We ran LAK on r2SCAN geometries on an In atom (neighbours O at 2.10, 2.14, 2.18, 2.20, 2.22 and 2.28 Å; nearest metal Ga at 2.86 Å; 4.01 Å from the defect) at an O vacancy (charge +1; the missing O was bonded to 2 In and 1 Ga; nearest metals In at 2.4 Å, In at 2.5 Å, Ga at 3.1 Å, Ga at 3.1 Å and In at 3.5 Å) in low-density a-InGaZnO$_{4}$ model with ρ = 5.24 g·cm⁻³ (remark: a learned potential made the glass; this form is never the stable one in HSE06) and found that its s-orbital spin population in the atom's PAW sphere is 0.005 electrons, its p spin population ρ$_{p}$ inside the atom's PAW sphere is 0.002 electrons and its on-site d spin population (PAW sphere) is 0.001 electrons.
When a Zn atom (neighbours O at 1.89, 1.90, 1.93 and 2.10 Å; nearest metal Ga at 3.06 Å; 4.76 Å from the defect) at an O vacancy (charge +1; the missing O was bonded to 1 In, 1 Ga and 1 Zn; nearest metals In at 1.9 Å, Zn at 2.0 Å, Ga at 2.6 Å, Ga at 3.7 Å and Ga at 3.9 Å) in amorphous In-Ga-Zn oxide (In:Ga:Zn = 1:2:1) is calculated with r²SCAN (remark: a learned potential made the glass; this form is never the stable one in HSE06), the s-orbital spin population in the atom's PAW sphere is 0.001 electrons, the p spin population ρ$_{p}$ inside the atom's PAW sphere is 0.002 electrons and the on-site d spin population (PAW sphere) is 0.003 electrons.
We ran HSE06 on r2SCAN geometries on an In atom (neighbours O at 2.14, 2.14, 2.16, 2.25 and 2.31 Å; nearest metal In at 3.29 Å; 4.64 Å from the defect) at an O vacancy (charge +1; the missing O was bonded to 1 In, 1 Ga and 2 Zn; nearest metals Ga at 1.6 Å, In at 2.1 Å, Zn at 2.2 Å, Zn at 2.9 Å and Zn at 2.9 Å) in amorphous In-Ga-Zn oxide (In:Ga:Zn = 5:1:6) (remark: a learned potential made the glass; it may ionize in a larger cell; this form is never the stable one in HSE06) and found that its s-orbital spin population in the atom's PAW sphere is 0.001 electrons, its p spin population ρ$_{p}$ inside the atom's PAW sphere is 0.000 electrons and its on-site d spin population (PAW sphere) is 0.000 electrons.